Q: What does DFT (r2SCAN) give for monoclinic ZnSc2SnN4 (Pm, monoclinic) (remark: doubtful)?
A: The harmonic mean of the directional hole effective masses is 3.738 m0.

Task: estimate the DFT (r2SCAN) result for monoclinic MgBe3Ge4P8 (C2, monoclinic) (-2.25% biaxial strain parallel to (001)).
Answer: harmonic mean of the directional hole effective masses 0.318 m0 and mean in-plane stress (negative in compression) -4.472 GPa

Q: What does DFT (LDA) give for monoclinic C3H6MoN2O6 (P21/m, monoclinic) (under an applied pressure of 4.5 GPa) (remark: doubtful)?
A: The harmonic mean of the directional hole effective masses is 2.705 m0.

Q: What does DFT (PBEsol) give for Mg3HgZn2S6 (P1) (P1 order with 50% unlike pairs)?
A: The harmonic mean of the directional hole effective masses is 0.579 m0 and the total energy with respect to the Cm configuration with 33% unlike-atom pairs is -0.685 meV/atom.

Task: estimate the mTASK result for tetragonal BaLa2PdO5 (P4/mbm, tetragonal) (remark: doubtful).
Answer: harmonic mean of the directional hole effective masses 3.808 m0

Task: estimate the DFT (r2SCAN) result for tetragonal SrCu2O2 (I41/amd, tetragonal) ([110] axis strained by +2.25%, remaining dimensions unchanged).
Answer: harmonic mean of the directional hole effective masses 0.831 m0, energy relative to the unstrained structure 1.793 meV/atom and uniaxial stress (+ tensile, − compressive) 2.049 GPa

Q: What does DFT (LDA) give for hexagonal In2CN2O2 (P63/mmc, hexagonal) (remark: doubtful)?
A: The harmonic mean of the directional hole effective masses is 1.417 m0.

Task: estimate the r2SCAN+rVV10 result for orthorhombic benzene (C6H6).
Answer: harmonic mean of the directional hole effective masses 2.381 m0

Task: estimate the EV93 result for InGaAl4Sb4P2 (Cm).
Answer: harmonic mean of the directional hole effective masses 0.192 m0

Task: estimate the mTASK result for triclinic C5H12Cl2N4OZn (P-1, triclinic) (remark: doubtful).
Answer: harmonic mean of the directional hole effective masses 5.401 m0

Task: estimate the DFT (PBEsol) result for orthorhombic Mg3P2O8 (Cmce, orthorhombic) (-2% biaxial strain parallel to (001)) (remark: doubtful).
Answer: harmonic mean of the directional hole effective masses 2.335 m0

Task: estimate the DFT (PBEsol) result for NaLi3O4 (P-1) (P-1 order with 56% unlike pairs).
Answer: harmonic mean of the directional hole effective masses 2.154 m0

Task: estimate the DFT (LDA) result for Ga2Se2Te (I41md) (-0.75% biaxial strain in the (001) plane).
Answer: harmonic mean of the directional hole effective masses 0.336 m0, energy relative to the unstrained structure 0.661 meV/atom and mean in-plane stress (negative in compression) -0.526 GPa

Task: estimate the r2SCAN+D3(BJ) result for monoclinic C4H4O2 (P21, monoclinic) (remark: doubtful).
Answer: harmonic mean of the directional hole effective masses 2.989 m0

Q: What does DFT (PBEsol) give for trigonal CdTiTeO6 (P-31c, trigonal)?
A: The harmonic mean of the directional hole effective masses is 1.658 m0 and the energy difference ΔE with respect to the P312 ordered configuration is -0.545 meV/atom.

Task: estimate the PBEsol+D3 result for triclinic C12H14N4O6Hg (P-1, triclinic) (using the C12H14N4O6Zn cell parameters) (remark: doubtful).
Answer: harmonic mean of the directional hole effective masses 3.151 m0

Task: estimate the DFT (r2SCAN) result for orthorhombic Sc3Ga2Al3P8 (Cmm2, orthorhombic) (+1.6% biaxial strain parallel to (001)) (remark: doubtful).
Answer: harmonic mean of the directional hole effective masses 1.553 m0

Task: estimate the DFT (r2SCAN) result for orthorhombic CsMgZn3As3 (Pmm2, orthorhombic).
Answer: harmonic mean of the directional hole effective masses 0.327 m0 and median energy of optical excitations 3.986 eV

Q: What does r2SCAN+rVV10 give for monoclinic PbTi4O9 (C2, monoclinic)?
A: The harmonic mean of the directional hole effective masses is 3.029 m0.

Task: estimate the optB88-vdW result for BaSe2Mo2O11 (Cmc21) (+1.5% biaxial strain in the (010) plane) (remark: doubtful).
Answer: harmonic mean of the directional hole effective masses 5.324 m0

Q: What does rev-vdW-DF2 give for trigonal Ga6Al2Se5S3 (P3m1, trigonal) (+3% biaxial strain parallel to (0001))?
A: The harmonic mean of the directional hole effective masses is 0.268 m0, the energy relative to the unstrained structure is 14.02 meV/atom and the mean in-plane stress (negative in compression) is 3.103 GPa.

Task: estimate the SCAN result for wurtzite-derived Mg2PN3.
Answer: harmonic mean of the directional hole effective masses 1.164 m0

Task: estimate the GLLB-SC result for alpha-cristobalite GeO2.
Answer: harmonic mean of the directional hole effective masses 3.239 m0

Task: estimate the HLE17 result for orthorhombic CsGaTe2 (Ama2, orthorhombic) (remark: doubtful).
Answer: harmonic mean of the directional hole effective masses 1.327 m0